Simulation summary

DFT (PBE) predicts that LaCrMnGe2 (P42/mmc) has a volume of 19.1 Å³ per atom.

r2SCAN meta-GGA predicts that ordered Cs$_{0.6}$Na$_{0.4}$Br (Pmmm, no. 47) has a calculated direct band gap of 4.08 eV.

anisotropic Eliashberg theory in PBEsol predicts that Ca$_{2}$Rh$_{3}$As (R-3m, no. 166) has a superconducting critical temperature T$_{c}$ (anisotropic Migdal–Eliashberg) of 0.5 K.

r²SCAN+rVV10 predicts that Gd$_{2}$PBr$_{2}$ (P-3m1, no. 164) has a net spin moment of 0.00 μB/atom.